| crystal | space group | theory | net moment [μB per atom] |
|---|---|---|---|
| NaAsF6 | P1 | r2SCAN meta-GGA | 0.00 |
| Zr₂AsN | R-3m, #166 | r2SCAN meta-GGA | 0.00 |
| scheelite-type CaSeO₄ | - | optB86b-vdW | 0.00 |
| Ni₂BeSi₂ | P3m1, #156 | r2SCAN meta-GGA | 0.00 |
| AsPS₃ | P1, #1 | r2SCAN+D4 | 0.00 |
| TiAu₄ | I4/m, #87 | r2SCAN meta-GGA | 0.00 |
| Pd₂Bi | I4/mmm, #139 | DFT (PBE) | 0.00 |
| SnS | Pmn2₁, #31 | r2SCAN+rVV10 | 0.00 |
| B1 PbSe | - | optB88-vdW | 0.00 |
| CuGaGe₂P₄ | I-42m, #121 | HSE06 hybrid DFT | 0.00 |
| Li2ZnGeS4 | Pmn21 | HSE06 hybrid DFT | 0.00 |
| LaNbO4 | I41/a | PBE0 | 0.00 |
| ordered PdIn₀.₈Ga₀.₂ | P4/mmm, #123 | r2SCAN meta-GGA | 0.00 |
| Ca2RhH6 | P4/mmm | r2SCAN meta-GGA | 0.00 |
| YScSb₂ | R-3m, #166 | r2SCAN meta-GGA | 0.00 |
| Sb₂Te₂Se | Cm, #8 | rev-vdW-DF2 | 0.00 |